| Crystal | Space group | Theory | Result |
|---|---|---|---|
| Zr3GeO8 | I-42m | DFT-r2SCAN | strongest Raman line 332 cm-1; strongest Raman line percent of area 22; strongest Raman line efficiency 130 ×10⁻⁹ per cm per sr; total Raman efficiency 600 ×10⁻⁹ per cm per sr; mean electronic permittivity 4.78 |
| Sr2ZnMoN4 | Pmmn | DFT-r2SCAN | strongest Raman line 916 cm-1; strongest Raman line percent of area 34; strongest Raman line efficiency 750 ×10⁻⁹ per cm per sr; total Raman efficiency 2200 ×10⁻⁹ per cm per sr; mean electronic permittivity 5.73 |
| trigonal Mg2TeSe | P3m1 | r2SCAN+rVV10 and r2SCAN | strongest Raman line 238 cm-1; strongest Raman line percent of area 41; strongest Raman line efficiency 67 ×10⁻⁹ per cm per sr; total Raman efficiency 170 ×10⁻⁹ per cm per sr; mean electronic permittivity 4.67 |
| Heusler ScPd2Ga | - | DFT-r2SCAN | strongest Raman line 95 cm-1 |
| CdZnSeS | P3m1 | DFT-r2SCAN | strongest Raman line 297 cm-1; strongest Raman line percent of area 51; strongest Raman line efficiency 61 ×10⁻⁹ per cm per sr; total Raman efficiency 120 ×10⁻⁹ per cm per sr; mean electronic permittivity 5.87 |
| RbAlSiO4 | Pna21 | DFT-r2SCAN | strongest Raman line 265 cm-1; strongest Raman line percent of area 26; strongest Raman line efficiency 13 ×10⁻⁹ per cm per sr; total Raman efficiency 50 ×10⁻⁹ per cm per sr; mean electronic permittivity 2.39 |
| triclinic Sr6Bi2O11 | P1 | DFT-r2SCAN | strongest Raman line 620 cm-1; strongest Raman line percent of area 20; strongest Raman line efficiency 390 ×10⁻⁹ per cm per sr; total Raman efficiency 2000 ×10⁻⁹ per cm per sr; mean electronic permittivity 3.85 |
| CuCdVO4 | Cmcm | DFT-r2SCAN | strongest Raman line 822 cm-1; strongest Raman line percent of area 59; strongest Raman line efficiency 8200 ×10⁻⁹ per cm per sr; total Raman efficiency 14000 ×10⁻⁹ per cm per sr; mean electronic permittivity 5.83 |
| Cd5SeS4 | R3m | r2SCAN+rVV10 and r2SCAN | strongest Raman line 232 cm-1; strongest Raman line percent of area 37; strongest Raman line efficiency 96 ×10⁻⁹ per cm per sr; total Raman efficiency 260 ×10⁻⁹ per cm per sr; mean electronic permittivity 5.70 |
| trigonal LaPdSbO6 | P312 | DFT-r2SCAN | strongest Raman line 583 cm-1; strongest Raman line percent of area 31; strongest Raman line efficiency 730 ×10⁻⁹ per cm per sr; total Raman efficiency 2400 ×10⁻⁹ per cm per sr; mean electronic permittivity 4.96 |
| CsAu3Se2 | P-3m1 | r2SCAN+rVV10 and r2SCAN | strongest Raman line 212 cm-1; strongest Raman line percent of area 76; strongest Raman line efficiency 1500 ×10⁻⁹ per cm per sr; total Raman efficiency 2000 ×10⁻⁹ per cm per sr; mean electronic permittivity 6.09 |
| Ba2MgZrS5 | Cmc21 | r2SCAN+rVV10 and r2SCAN | strongest Raman line 328 cm-1; strongest Raman line percent of area 18; strongest Raman line efficiency 430 ×10⁻⁹ per cm per sr; total Raman efficiency 2300 ×10⁻⁹ per cm per sr; mean electronic permittivity 5.62 |